Calculated properties

Crystal & Case & Theory & Remark & Result \\
\hline
bare anatase TiO2(101) & reaction SiH2Cl2 → SiH2Cl* + Cl* (dissociative adsorption), simulation cell of area 1.16 nm² & r2SCAN+rVV10 & - & zero-point correction to the adsorption energy before reaction 0.02 eV \\
ZrF4(100) in the β phase & ligand transfer F* + Zn(CH3)2 → CH3* + ZnF(CH3), which hands CH3 to a top Zr atom (originally bonded to 6 F), cell area 1.54 nm² & r2SCAN+rVV10 & - & zero-point correction to the adsorption energy before reaction 0.07 eV; zero-point correction to the reaction energy (from the separated reactants to the separated products) -0.02 eV \\
hydroxyl-terminated hexagonal La2O3(0001) with a surface OH density of 10.0 nm⁻² & reaction O-TaCl4* + H2O → O-TaCl3(OH)* + HCl (co-reactant's ligand exchange; following O-H* + TaCl5 → O-TaCl4* + HCl; the grafted Ta is bonded to two O of the surface; one surface proton has also moved), surface supercell of 1.20 nm² & r2SCAN+rVV10 & that state lies past the path's highest saddle & zero-point correction to the adsorption energy before reaction 0.10 eV \\
α-cristobalite SiO2(101) with 4.9 single Si-OH groups per nm² & reaction O-GaEt2* + OH → O-GaEt(OH)* + Et (ligand's substitution by a radical; following O-H* + GaEt3 → O-GaEt2* + C2H6; the grafted Ga is bonded to one O and one OH of the surface), surface supercell of 1.63 nm² & r2SCAN+rVV10 & an electron probably moves on adsorption; the surface has already gained unpaired spins & zero-point correction to the adsorption energy before reaction 0.09 eV \\
hydroxylated m-HfO2(-111) (2.3 terminal OH nm⁻², 2.3 bridging OH nm⁻²) & reaction O-H* + VOCl3 → O-VOCl2* + HCl (first ligand exchange), surface supercell of 1.31 nm² & r2SCAN+rVV10 & - & zero-point correction to the adsorption energy before reaction 0.03 eV; zero-point correction to the reaction energy (from the separated reactants to the separated products) -0.11 eV \\
H:Si(111) surface & reaction Cl(g) + H* → HCl(g) (abstraction by a radical) at a surface Si atom, simulation cell of area 1.15 nm² & r2SCAN+rVV10 & other bonds change too; the surface has already gained unpaired spins & zero-point correction to the adsorption energy before reaction 0.02 eV \\
(100)-oriented Si0.5Ge0.5 with a 2×1 surface whose dimer atoms each carry one F & etch step F2(g) → F (on a further Ge and a further Ge) + F (on the site's own Ge), with the surface's Ge-Ge parted (the first reaction of F2 near the Ge-Si back bond of (*Ge)(*Si)GeF2; once the site has reacted with 1 F2), at a site with one Ge that starts bonded to F at 1.72, F at 1.78, Si at 2.40 and Ge at 2.43 Å, 1.22 nm² cell & r2SCAN+rVV10 & one random arrangement of the alloy & zero-point correction to the adsorption energy before reaction 0.02 eV; zero-point correction to the reaction energy (from the separated reactants to the product) 0.05 eV \\